We ran r²SCAN on Be substituting for Ti at the I2 intrinsic stacking fault on (0001) in Ti (P6$_{3}$/mmc) (remark: this method probably overstates the magnetism) and found that its nearest-neighbour distance of Be at the site closest to the fault plane is 2.817 Å, its nearest-neighbor distance of Be far from the fault is 2.784 Å and its relaxation volume far from the fault is -8.4 Å3.